Calculated properties

DFT (r2SCAN) predicts that PtAgAu2 (P4/mmm) has an average volume per atom of 16.8 Å^3/atom.